Computed values

When the TiO2(101) [P4_2/mnm]/monoclinic SrNb2O6(101) heterojunction is calculated with r2SCAN+rVV10 with HSE06 band edges, the valence offset (film less substrate) is 1.28 eV and the conduction offset (film less substrate) is 0.15 eV. We ran DFT-r2SCAN on CaPb/amorphous HfO2 (remark: a learned potential made the glass) and found that its work function of the parted electrode is 2.792 eV and its unrelaxed work of separation is 2.266 J/m². We ran dielectric-dependent PBE0 on the amorphous B0.6Sc0.4O1.5/GaN interface (remark: a learned potential made the glass) and found that its computed insulator gap is 7.757 eV. When crystalline Ir/amorphous Al2O3 is calculated with DFT-r2SCAN (remark: a learned potential made the glass; this method failed its lab check), the effective work function is 5.358 eV. When R-3 CrBr3(0001) on Fm-3m Mg2Ge(110) is calculated with r2SCAN+rVV10, the work of separation is 0.33 J/m², the shortest distance across is 2.86 Å and the interface dipole is 1.09 eV. When Hf2Pd on InAlAs2(110) is calculated with DFT-r2SCAN, the interface energy is 0.27 J/m². We ran r2SCAN+rVV10 with HSE06 band edges on the cubic Si(110)/zinc-blende BeTe(110) heterojunction and found that its valence offset (film less substrate) is 0.25 eV and its conduction offset (film less substrate) is -1.02 eV. When crystalline Nb3Pt/amorphous ZrO2, with 7 interfacial O atoms per nm² is calculated with r2SCAN with HSE06 band edges (remark: a learned potential made the glass; doubtful), the hole barrier is 3.706 eV. We ran r2SCAN with HSE06 band edges on FeAl on AlP(110) (remark: this method failed a lab check: a barrier's change between two contacts on one III–V crystal; this method failed a lab check: a barrier's change between two nitrides or other such compounds on Si or Ge) and found that its electron barrier is 0.48 eV and its hole barrier is 1.78 eV. We ran r2SCAN+rVV10 with HSE06 band edges on rutile IrO2(100) on top of SiC(110) [F-43m] (remark: this method failed a lab check: a barrier's change between two metals on one substrate) and found that its electron barrier is 1.28 eV and its hole barrier is 0.94 eV. When IrO2 on SiC (4H) is measured, the Schottky barrier for electrons is 1.64 eV (298 K, as-deposited contact, zero-bias apparent barrier, I-V). When AlGaN2(10-10) with a Ni3Al overlayer is calculated with DFT-r2SCAN, the interface energy is 2.41 J/m². We ran r2SCAN+rVV10 on a hexagonal BaAg5(0001)/hexagonal Zn(0001) junction and found that its work of separation is 1.57 J/m², its shortest distance across is 2.58 Å and its contact potential is -0.03 eV.